r²SCAN+rVV10 run on C14H14Cu2I2N4 in P-1 finished: exfoliation energy without relaxing the layer = 22.8 meV/Å², layer spacing in the crystal = 6.75 Å, shortest contact between layers = 2.31 Å
r²SCAN+rVV10 run on In(NH3)F3 in Aem2 finished: exfoliation energy without relaxing the layer = 188.3 meV/Å², layer spacing in the crystal = 4.86 Å, shortest contact between layers = 1.88 Å
r²SCAN+rVV10 run on Cl8In2TaTl in P-1 finished: exfoliation energy without relaxing the layer = 14.2 meV/Å², layer spacing in the crystal = 4.48 Å, shortest contact between layers = 3.33 Å
r²SCAN+rVV10 run on Bi2BrS4Sc in C2/m finished: exfoliation energy without relaxing the layer = 42.0 meV/Å², layer spacing in the crystal = 4.22 Å, shortest contact between layers = 3.20 Å
r²SCAN+rVV10 run on F9KTe2 in P-1 finished: exfoliation energy without relaxing the layer = 40.0 meV/Å², layer spacing in the crystal = 8.78 Å, shortest contact between layers = 2.49 Å
r²SCAN+rVV10 run on C22H16Cd3N30S6 in P-1 finished: exfoliation energy without relaxing the layer = 29.9 meV/Å², layer spacing in the crystal = 3.79 Å, shortest contact between layers = 2.44 Å
r²SCAN+rVV10 run on C4H6Ag2Mo4N6O13 in P-1 finished: exfoliation energy without relaxing the layer = 81.3 meV/Å², layer spacing in the crystal = 9.14 Å, shortest contact between layers = 1.64 Å
r²SCAN+rVV10 run on Cl6Cu2Rh in P-1 finished: exfoliation energy without relaxing the layer = 19.0 meV/Å², layer spacing in the crystal = 5.70 Å, shortest contact between layers = 3.48 Å
r²SCAN+rVV10 run on Cl4ILi in P21/c finished: exfoliation energy without relaxing the layer = 13.6 meV/Å², layer spacing in the crystal = 5.40 Å, shortest contact between layers = 3.55 Å
r²SCAN+rVV10 run on Au2F8Pt in P-1 finished: exfoliation energy without relaxing the layer = 39.5 meV/Å², layer spacing in the crystal = 3.69 Å, shortest contact between layers = 2.52 Å
r²SCAN+rVV10 run on Bi2ClS4Y in C2/m finished: exfoliation energy without relaxing the layer = 44.9 meV/Å², layer spacing in the crystal = 4.05 Å, shortest contact between layers = 3.12 Å
r²SCAN+rVV10 run on AsO2 in Pc finished: exfoliation energy without relaxing the layer = 44.2 meV/Å², layer spacing in the crystal = 4.88 Å, shortest contact between layers = 2.41 Å
r²SCAN+rVV10 run on C10H6N4O5Zn in P-1 finished: exfoliation energy without relaxing the layer = 37.9 meV/Å², layer spacing in the crystal = 3.20 Å, shortest contact between layers = 1.57 Å
r²SCAN+rVV10 run on C4H8AgN3S in P21/m finished: exfoliation energy without relaxing the layer = 47.5 meV/Å², layer spacing in the crystal = 7.36 Å, shortest contact between layers = 2.17 Å
r²SCAN+rVV10 run on InSbSe5Sn2 in Cmc21 finished: exfoliation energy without relaxing the layer = 53.1 meV/Å², layer spacing in the crystal = 9.09 Å, shortest contact between layers = 3.46 Å
r²SCAN+rVV10 run on TaV2Te6 in C2/m finished: exfoliation energy without relaxing the layer = 26.7 meV/Å², layer spacing in the crystal = 6.57 Å, shortest contact between layers = 3.69 Å